At the SCAN+rVV10 level, Sc3PdN (I4/mcm) shows a theoretical VBM–CBM gap of 0.00 eV.
According to DFT-LDA, Cs2Al2P2S (C2/m) has a theoretical VBM–CBM gap of 1.72 eV.
At the GGA-PBEsol level, ScRuCo2C (P4/mmm) ((001) biaxial strain, ε = -2%) shows a theoretical VBM–CBM gap of 0.00 eV.
At the HSE12s+SOC level, LaScCuSi2 (I-4m2) shows a theoretical VBM–CBM gap of 0.00 eV.
According to sX-LDA, SnZnSe2 (Pmmn) has a theoretical VBM–CBM gap of 0.34 eV.
At the M05 level, CsBiTe2 (R3m) shows a theoretical VBM–CBM gap of 2.52 eV.
According to HSE, ReMoB2 (Amm2) has a theoretical VBM–CBM gap of 0.00 eV.
According to DD-RSH-CAM, KLiPdF6 (P312) (at the lattice parameters of RbLiPdF6) has a theoretical VBM–CBM gap of 9.46 eV.
According to GGA-PBEsol, NaAgYInI6 (R3) ((0001) biaxial strain, ε = -1%) has a theoretical VBM–CBM gap of 2.16 eV.
At the HSE level, InGa2BSb3P (Cm) ((010) biaxial strain, ε = +2%) shows a theoretical VBM–CBM gap of 0.00 eV.
At the HSE level, Cd5S2Se3 (R3m) shows a theoretical VBM–CBM gap of 1.53 eV.
According to HSEsol, TiGe3C4 (R3m) has a theoretical VBM–CBM gap of 1.53 eV.